Simulation summary

Crystal	System	Method	Remark	0 K thermochemical limit for the reaction [eV]
gas-phase dissociative electron attachment e⁻ + SnH3(hmds) → SnH2(hmds)⁻ + H	hmds: bis(trimethylsilyl)amido	B2GP-PLYP-D3(BJ)//ωB97X-D3(BJ)	not checked against measurements	0.76
gas-phase ion-pair formation e⁻ + PMe2(SiMe3) → PMe2⁻ + SiMe3⁺ + e⁻	-	B2GP-PLYP-D3(BJ)//ωB97X-D3(BJ)	not checked against measurements	8.69
gas-phase dissociative electron attachment e⁻ + CrCp(NH2) → Cr(NH2)⁻ + Cp	-	B2GP-PLYP-D3(BJ)//ωB97X-D3(BJ)	not checked against measurements	3.04
the gas-phase ion-pair formation e⁻ + LaCp2Br → LaCp2⁺ + Br⁻ + e⁻	-	PBE0-D3(BJ)//ωB97X-D3(BJ)	not checked against measurements	6.07
gas-phase dissociative electron attachment e⁻ + LaCl2(NEtMe) → LaCl2⁻ + NEtMe	-	CCSD(T)//ωB97X-D3(BJ)	not checked against measurements	2.43
electron-impact ionization of Nb(iPr)F4 in the gas phase with cleavage to iPr⁺ + neutral NbF4, leaving 2 free electrons	-	B2GP-PLYP-D3(BJ)//ωB97X-D3(BJ)	not checked against measurements	9.51
gas-phase ion-pair formation e⁻ + AlCl(NMe2) → AlCl⁻ + NMe2⁺ (rearranged) + e⁻	-	CCSD(T)//ωB97X-D3(BJ)	not checked against measurements	7.52
gas-phase dissociative ionization e⁻ + Ti(NH2)2(NMe2)2 → Ti(NH2)2(NMe2) + NMe2⁺ (rearranged) + 2 e⁻	-	ωB97M-V//ωB97X-D3(BJ)	not checked against measurements	8.85
LaCl3⁻ formation through loss of neutral CO in DEA to gaseous LaCl3(CO)	-	CCSD(T)//ωB97X-D3(BJ)	not checked against measurements	-1.02
gas-phase ion-pair formation e⁻ + Zr(NMe2)3(SMe) → Zr(NMe2)3⁺ + SMe⁻ + e⁻	-	PBE0-D3(BJ)//ωB97X-D3(BJ)	not checked against measurements	7.22
gas-phase dissociative ionization e⁻ + VCp(OH) → VCp⁺ + OH + 2 e⁻	-	ωB97M-V//ωB97X-D3(BJ)	not checked against measurements	11.01
the gas-phase dissociative electron attachment e⁻ + BMe3(NHMe2) → BMe2(NHMe2) + CH3⁻	-	B2GP-PLYP-D3(BJ)//ωB97X-D3(BJ)	not checked against measurements	4.05
gas-phase dissociative ionization e⁻ + CrCp(OH) → Cr(OH) + Cp⁺ + 2 e⁻	-	ωB97M-V//ωB97X-D3(BJ)	not checked against measurements; unsure, as CCSD(T) disagrees	11.61
gas-phase dissociative electron attachment e⁻ + Ge(hmds)2 → Ge(hmds)⁻ + hmds	hmds: bis(trimethylsilyl)amido	PBE0-D3(BJ)//ωB97X-D3(BJ)	not checked against measurements	2.61
the gas-phase ion-pair formation e⁻ + GaMe3(NHMe2) → GaMe3⁻ + HNMe2⁺ + e⁻	-	CCSD(T)//ωB97X-D3(BJ)	not checked against measurements	9.35
the gas-phase dissociative electron attachment e⁻ + TiEt4 → TiEt3 + C2H5⁻	-	ωB97M-V//ωB97X-D3(BJ)	not checked against measurements	2.74
the gas-phase ion-pair formation e⁻ + Ti(OMe)4(AsH3) → Ti(OMe)3(AsH3)⁺ + OCH3⁻ + e⁻	-	B2GP-PLYP-D3(BJ)//ωB97X-D3(BJ)	not checked against measurements	7.64
gas-phase dissociative ionization e⁻ + IrCp(CO) → IrCp⁺ + CO + 2 e⁻	-	CCSD(T)//ωB97X-D3(BJ)	not checked against measurements; a ground state's spin is unsure	9.29
gas-phase dissociative ionization e⁻ + BMe3(NHMe2) → BMe2(NHMe2) + CH3⁺ + 2 e⁻	-	CCSD(T)//ωB97X-D3(BJ)	not checked against measurements	13.90
gas-phase dissociative electron attachment e⁻ + P(NHMe)3 → P(NHMe)2⁻ + NHMe	-	PBE0-D3(BJ)//ωB97X-D3(BJ)	not checked against measurements	2.69
the gas-phase dissociative electron attachment e⁻ + GaCl2(hmds) → GaCl2 + hmds⁻	hmds: bis(trimethylsilyl)amido	B2GP-PLYP-D3(BJ)//ωB97X-D3(BJ)	not checked against measurements	1.50
gas-phase dissociative ionization e⁻ + TeCl(NEt2) → Te(NEt2)⁺ + Cl + 2 e⁻	-	ωB97M-V//ωB97X-D3(BJ)	not checked against measurements; a ground state's spin is unsure; spin-contaminated	10.07
gas-phase dissociative electron attachment e⁻ + PtCl2(PMe3) → PtCl(PMe3) + Cl⁻	-	r2SCAN-D4//ωB97X-D3(BJ)	not checked against measurements; includes a large, rough spin-orbit shift	0.12
the gas-phase dissociative ionization e⁻ + BMe2(NEt2) → BMe2 + NEt2⁺ (rearranged) + 2 e⁻	-	CCSD(T)//ωB97X-D3(BJ)	not checked against measurements	10.45